DFT results

compound	system	functional	remark	result
silicon (100) surface in the 2×1 reconstruction with one fluorine atom at each end of every dimer	etch step (*Si)2SiF2 + HCl(g) → (*Si)SiClF2 + *SiH (HCl breaking the Si-Si back bond; once the site has reacted with 1 F2), 1.18 nm² surface cell	r2SCAN+rVV10	not checked against measurements	reactant adsorption energy (negative if bound) -0.22 eV; ΔE_rxn from isolated reactants to product -0.81 eV
α-cristobalite SiO2(101) with single silanols (one OH per surface Si) at 4.9 per nm²	reaction O-SiCl3* + NH3 → O-SiCl2(NH2)* + HCl (co-reactant's ligand exchange; following O-H* + SiCl4 → O-SiCl3* + HCl; the grafted Si is bonded to one O of the surface), 1.63 nm² surface cell	HSE06-D3(BJ)//r2SCAN+rVV10	not checked against measurements; that state lies past the path's highest saddle	adsorption energy before reaction (negative if bound) -0.72 eV